formula  case  theory  remark  result
I-AuBr  -  HSE06  -  calculated largest gap near E_F 2.482 eV; calculated occupied-unoccupied gap 2.482 eV
fluorite-type CoSi₂  Si_{Co}[0], 24-atom cell, Si-rich  r²SCAN  doubtful: it includes the strain energy of another functional's geometry  formation energy 0.78 eV